Simulation summary

[DFT (PBEsol)] rhombohedral Rh4NiSi2(0001) surface (R-3m, #166), 13.1 Å thick: E_vac − EF = 4.48 eV
[HSE06 hybrid DFT] orthorhombic Sc6Cu5Zn(010) surface (Cmmm, #65), 6.8 Å thick: E_vac − EF = 3.59 eV
[r²SCAN+SOC] hexagonal IrAl6Si2(10-10) surface (P-62m, #189), 11.5 Å thick: E_vac − EF = 3.67 eV
[optB88-vdW] VW2CN2 (P-6m2), (11-20) surface, 7.1 Å film: E_vac − EF = 4.51 eV
[r2SCAN meta-GGA] trigonal NiAuIn2(10-10) surface (P-3m1, #164), 14.4 Å thick: E_vac − EF = 4.01 eV
[DFT (PBEsol)] tetragonal Pt5Ag(110) surface (P4/mmm, #123), 3.9 Å thick: E_vac − EF = 5.65 eV
[BEEF-vdW] VRh8, (100) film, about 8 Å thick ({110} on the underlying cubic axes), with Co for the outermost Rh (remark: doubtful): E_vac − EF = 4.62 eV
[HSE03] tetragonal Ti4IrCu(110) surface (P4/mmm, #123), 8.5 Å thick: E_vac − EF = 4.09 eV
[r2SCAN meta-GGA] La6GaSb2, (10-10)-oriented slab, slab thickness of about 15 Å, indexed in the ordered cell, La atoms nearest the surface replaced with Y: E_vac − EF = 2.98 eV
[HISS] orthorhombic V5Cu(010) surface (Cmmm, #65), 12.0 Å thick: E_vac − EF = 4.42 eV
[r2SCAN meta-GGA] tetragonal Au4Cu4Ge(001) surface (I4/mmm, #139), 7.5 Å thick (remark: doubtful): E_vac − EF = 4.86 eV
[MS-B86bl] monoclinic Ca3Al2Ge4(110) surface (C2/m, #12), 15.4 Å thick: E_vac − EF = 3.21 eV
[BLYP] monoclinic Ni7In3(100) surface (C2/m, #12), 13.0 Å thick: E_vac − EF = 3.86 eV
[AM05] rhombohedral Sn3P4(11-20) surface (R-3m, #166), 4.1 Å thick: E_vac − EF = 4.46 eV
[r2SCAN meta-GGA] BaCu4As2 (R-3m), (10-10) surface, 4.8 Å film: E_vac − EF = 3.64 eV
[DFT (PBEsol)] Pd8Au3, (100)-oriented slab, roughly 8 Å in thickness, a {510} face of the cubic parent, outermost palladium substituted with silver: E_vac − EF = 4.94 eV
[DFT (PBEsol)] Ti2Ni3 (Cmcm), (001) surface, 6.4 Å film: E_vac − EF = 4.29 eV
[HSE06 hybrid DFT] monoclinic NiPS(100) surface (P21/c, #14), 11.0 Å thick: E_vac − EF = 5.16 eV
[HSE06 hybrid DFT] orthorhombic Ca6AgGa5(010) surface (Cmmm, #65), 15.3 Å thick: E_vac − EF = 3.19 eV
[DFT (PBEsol)] MnRhP (Pnma), (010) surface, 5.4 Å film: E_vac − EF = 4.61 eV
[r²SCAN+rVV10] tetragonal Pd2AuCu3(110) surface (P4/mmm, #123), 6.4 Å thick: E_vac − EF = 5.11 eV
[HSE06 hybrid DFT] tetragonal FeCo8(100) surface (I4/mmm, #139), 11.1 Å thick (remark: doubtful: the run may have ended in a false, metastable or unconverged electronic or spin state): E_vac − EF = 4.50 eV
[HSE06 hybrid DFT] PtAl4Ge (P4/mmm), (101) surface, 10.3 Å film (remark: doubtful): E_vac − EF = 3.96 eV
[BEEF-vdW] rhombohedral Zr3NbTe8 (R-3m, #166), atomically thin sheet, 2L (remark: doubtful): E_vac − EF = 5.01 eV